Compound  Space group  System  experiment  Theory  Remark  Result
lanthanum yttrium aluminum oxide LaYAl2O6  Imm2  -1.6% strain applied along the [100] axis  -  HSE06@PBE  -  calculated min. direct gap 6.026 eV
aluminum nitride AlN  -  applied [1-100]–[11-20] shear of +4.5%  unstrained AlN (wurtzite, P63mc): band gap = 6.2 eV (298 K)  PBEsol+D3(BJ)  -  calculated min. direct gap 4.190 eV
PbGeSi4N8  Pm  -  -  GLLB-SC  -  calculated min. direct gap 3.111 eV
Hf3Si3N8  C2  +0.5% biaxial strain parallel to (001)  -  r2SCAN meta-GGA  -  calculated min. direct gap 2.288 eV
YNiSb  F-43m  -  -  r2SCAN meta-GGA  -  calculated min. direct gap 1.307 eV
C18H4Cl4N4S4  P-1  at 1.5 gigapascals  -  HSE06+D3  -  calculated min. direct gap 1.969 eV
BaSbSe2F  P21/c  -  -  evGW0@r2SCAN  -  calculated min. direct gap 2.579 eV
C7H3AtN4  P21  at 1.5 GPa  -  RS-DDH  -  calculated min. direct gap 3.883 eV
C6H18N8O6S2  P-1  -  -  DD-PBE0  -  calculated min. direct gap 5.949 eV
CCl2F2  Fdd2  -  -  HSE06+D3(BJ)  -  calculated min. direct gap 7.451 eV
lanthanum lutetium vanadium oxide LaLuV2O8  I-4m2  -1.6% biaxial strain parallel to (100)  -  HSE06 hybrid DFT  -  calculated min. direct gap 4.558 eV
ordered AuAl0.5In0.5O2  R-3m  cell parameters taken from Au2AlGaO4  -  HISS  -  calculated min. direct gap 2.694 eV
ordered Mg0.2Hg0.4Zn0.4Se  I-4m2  -  -  TASK  -  calculated min. direct gap 1.536 eV
Pb3CdSe4  P4/mmm  -1.5% uniaxial strain along [110]  -  r2SCAN meta-GGA  doubtful: the gap is so narrow that the bands may be crossed or inverted  calculated min. direct gap 0.534 eV
C22H32Te4  P-1  -  -  HSE06+D3(BJ)  -  calculated min. direct gap 1.464 eV; direction-averaged hole mass mh (harmonic mean) 1.094 mₑ
KBrF2  R-3m  -  -  vdW-DF-cx  -  calculated min. direct gap 2.479 eV
Ge4RuP4  P1  -1.5% strain applied along the [100] axis  -  MVS  -  calculated min. direct gap 1.707 eV
ordered Mg0.5Zn0.25Hg0.25Se  Cm  -  -  BEEF-vdW  -  calculated min. direct gap 0.994 eV
rhombohedral Ba2BiSbO6  -  -0.5% biaxial strain parallel to (0001)  -  DFT (PBEsol)  -  calculated min. direct gap 2.718 eV
AlAsSSe3  P1  -0.8% strain applied along the [010] axis  -  HSE06 hybrid DFT  -  calculated min. direct gap 2.164 eV; energy difference ΔE with respect to the unstrained lattice 0.105 meV/atom; uniaxial stress σ (positive in tension) -0.143 GPa
yttrium copper tin sulfide YCuSnS3  P2_1/m  under biaxial strain of +3% in the (001) plane, other dimensions fixed  -  r2SCAN meta-GGA  -  calculated min. direct gap 1.735 eV
C2H8N4O3  P21/c  -  -  r2SCAN+D4  -  calculated min. direct gap 5.919 eV
Zr3GeO8  I-42m  at 4.5 gigapascals  -  HSE12  -  calculated min. direct gap 6.568 eV
GaB4As3PSb  P1  at 12 gigapascals  -  HSE06 hybrid DFT  -  calculated min. direct gap 2.330 eV; direction-averaged hole mass mh (harmonic mean) 0.237 mₑ